{"formula": "Al1 Li1 S2", "sg": "P3m1, trigonal", "case": "neutral aluminum vacancy defect (VAl), 36 atoms per supercell, pure elements as reference", "xc": "GGA-PBEsol", "remark": "doubtful", "formation energy [eV]": 3.20}
{"formula": "Hf1 N3 Ti1 Zr1", "sg": "P3m1, trigonal", "case": "neutral titanium vacancy defect (VTi), 24 atoms per supercell, pure elements as reference", "xc": "GGA-PBE", "remark": "doubtful: it includes the strain energy of another functional's geometry", "formation energy [eV]": 3.02}
{"formula": "Ba1 O6 Pb1 Ti2", "sg": "I4mm, tetragonal", "case": "neutral oxygen vacancy defect (VO) (next to 1 Ti), 30 atoms per supercell, pure elements as reference", "xc": "rev-vdW-DF2", "remark": "doubtful: it includes the strain energy of another functional's geometry", "formation energy [eV]": 5.22}
{"formula": "WMoS4", "sg": "R3m", "case": "neutral S vacancy (site 2 of 4), 24-atom cell, from the pure elements", "xc": "PBE+D3(BJ)", "formation energy [eV]": 3.31}
{"formula": "CaMgHf2P4", "sg": "P4/mmm", "case": "neutral Ca-on-Mg antisite, 64-atom cell, from the pure elements", "xc": "PET-OMAD-S (machine-learned potential)", "formation energy [eV]": -1.15}
{"formula": "Al5 Ga1 P6", "sg": "Cm, monoclinic", "case": "neutral aluminum vacancy defect (VAl) (site 3 of 5), 36 atoms per supercell, pure elements as reference", "xc": "MS2", "remark": "doubtful: it includes the strain energy of another functional's geometry", "formation energy [eV]": 5.44}
{"formula": "Mg1 O3 Zn2", "sg": "I-4m2, tetragonal", "case": "neutral magnesium on the zinc site (MgZn), 30-atom supercell at -2.4% equibiaxial strain parallel to (001), pure elements as reservoirs", "xc": "GGA-PBEsol", "formation energy [eV]": -2.35}
{"formula": "C49 ZrSi2", "case": "neutral silicon vacancy defect (VSi) (next to 4 Si and 4 Zr), supercell size: 54 atoms, chemical potential limit: Si-rich", "xc": "SevenNet-0 (machine-learned potential)", "formation energy [eV]": 1.60}
{"formula": "Ir1 Si2 Ti1", "sg": "Pmc21, orthorhombic", "case": "neutral iridium vacancy defect (VIr), 32 atoms per supercell, pure elements as reference", "xc": "PET-OMat-S (machine-learned potential)", "formation energy [eV]": 1.37}
{"formula": "Si4 Ta1 Ti3", "sg": "Pmmm, orthorhombic", "case": "neutral tantalum vacancy defect (VTa), 32 atoms per supercell, pure elements as reference", "xc": "GGA-PBEsol", "formation energy [eV]": 1.27}
{"formula": "Nb2CAs MAX phase", "case": "neutral niobium vacancy defect (VNb), 32 atoms per supercell, pure elements as reference", "xc": "rSCAN", "remark": "doubtful: it includes the strain energy of another functional's geometry", "formation energy [eV]": 3.35}
{"formula": "Pt3S2Se4", "sg": "P-3m1", "case": "neutral Pt-on-Se antisite (site 2 of 2), 36-atom cell, from the pure elements", "xc": "PBE+D3(BJ)", "formation energy [eV]": 0.99}